Simulation summary

orthorhombic rubidium sulfide (Rb₂S₃) (Cmc2₁); GLLB-SC; conduction-band effective mass: 0.74 m_0